gas-phase reaction BCl2(NHEt) → BHCl2 + HN=CHMe; PBE0-D3(BJ) (remark: not checked against measurements); reaction enthalpy ΔH$_{r}$ at T = 298 K 234.7 kJ mol⁻¹; ΔS$_{rxn}$ at 298 K and 1 bar 164 J/(mol K)